Formula; Symmetry; System; Method; Migration barrier for F by vacancies along the easiest path [eV]
NaCrF4; P21/c; ion: F, by: vacancy, directions: 1; r2SCAN+U (on a learned potential's structures, which DFT didn't relax again where its forces were small, with any size correction from that potential's own relaxations); 0.633